First-principles data

Within r²SCAN, titanium in an interstitial position in monoclinic hafnium(IV) oxide (net spin 0 μB at charge +4 and 1 μB at charge +3) (remark: such values missed their lab check) is found to have an emission width at 0 K (electron capture at charge +4) of 0.47 eV.